DFT results

AlHf4C2As (No. 187), on the lattice of Hf4SnC2As by SCAN -> power reflection coefficient at 589 nm 45.73 %, index of refraction n for 589 nm light 3.114, 589 nm extinction coefficient 2.455, index of refraction n for 193 nm light 2.002, 193 nm extinction coefficient 1.981
Y6Ga2O (yttrium gallium oxide) (No. 225) by AM05 -> atomic volume 23.0 Å³ per atom
V3Cr3Sb2 (R32), at 5 GPa by MS-PBEl -> atomic volume 13.7 Å³ per atom
LuCu3P2 (P-3m1) by r2SCAN+rVV10+SOC -> atomic volume 14.2 Å³ per atom
In3Al3As5Sb (P3m1), on the lattice of In3Al3P5Sb by r2SCAN -> median of the energy distribution of optical transitions 4.513 eV
hexagonal Sb2Te, +1.5% uniaxial strain along [11-20] by r2SCAN+D3(BJ) -> electronic density of states near the Fermi level (within about 0.2 eV) 0.067 states/eV per atom, strain energy per atom 1.115 meV per atom, stress along the uniaxial loading direction (positive for tension) 0.770 GPa
Ir4CoAl5 intermetallic (No. 123) by SevenNet-0 (machine-learned potential) -> frequency of the lowest Γ-point optical mode (negative values denote imaginary frequencies) 42.89 cm⁻¹
TaNb2Ru8Co (Cm) by r2SCAN -> E_f -0.14 eV/atom
Mn8Ge (manganese germanide) (No. 139) by HSEsol -> atomic volume 10.4 Å³ per atom
Hf5Te4 (hafnium telluride) (No. 87) by HSE06 -> electronic density of states near the Fermi level (within about 0.2 eV) 0.393 states/eV per atom
Y5AgIn4 intermetallic (No. 123) by PBEsol -> atomic volume 24.8 Å³ per atom
Al2In4P5As (No. 156), on the lattice of In4Ga2P5As by PBEsol0 -> computed band-gap energy 2.15 eV
WMo6 intermetallic (No. 12), +1.6% biaxial strain in the (001) plane, other dimensions held by PBEsol -> electronic density of states near the Fermi level (within about 0.2 eV) 0.636 states/eV per atom, strain energy per atom 14.73 meV per atom, average of the two in-plane principal stresses (tension taken as positive) 9.627 GPa
Ni4AgSe8 (nickel silver selenide) (No. 216) by HSE06 (remark: doubtful: the cells may be in different spin or electronic states, so their differences needn't come from the stated change) -> E_f -0.26 eV/atom
Ru2BiO6 (ruthenium bismuth oxide) (No. 162), +3% biaxial strain in the (0001) plane by r2SCAN -> a-axis lattice constant 5.401 Å, c-axis lattice parameter 4.534 Å, theoretical density 7.350 g cm⁻³, average nearest-neighbor distance ⟨d_NN⟩ 2.017 Å, minimum first-shell distance around O 1.971 Å, d_max from O to its first coordination shell 1.971 Å
Zn2Mg2SeTe3 (No. 156) by r2SCAN -> theoretical density 4.539 g cm⁻³, average nearest-neighbor distance ⟨d_NN⟩ 2.614 Å, a-axis lattice constant 4.352 Å, c-axis lattice parameter 14.30 Å, mean bond length between the Mg site and its 3 nearest neighbours 2.669 Å